{"formula": "hydroxylated α-quartz SiO₂(0001) with 9.7 geminal silanols per nm²", "case": "etch step (*O)2SiF(OH) + HF(g) → (*O)SiF2(OH) + *OH (HF breaking the Si-O back bond), 1.44 nm² cell", "xc": "rev-vdW-DF2//r2SCAN+rVV10", "remark": "r2SCAN+rVV10 missed its lab check on barriers", "activation barrier (from the adsorbed state) [eV]": 1.63, "transition-state energy (relative to the separated reactants) [eV]": 1.11, "reverse barrier [eV]": 1.11}
{"formula": "otherwise uncovered silicon (001) surface with 2×1 periodicity", "case": "reaction SnH2* → SnH* + H* (decomposition of an adsorbed fragment; the group's H moves to a surface Si atom that is bonded to its site) bridging neighbouring atoms of two dimers in one row (Si and Si), 2.36 nm² cell", "xc": "rev-vdW-DF2//r2SCAN+rVV10", "remark": "r2SCAN+rVV10 missed its lab check on barriers; a state with two lone dangling bonds may have a lower, spin-polarized form", "activation barrier [eV]": 0.30, "reverse barrier [eV]": 0.97}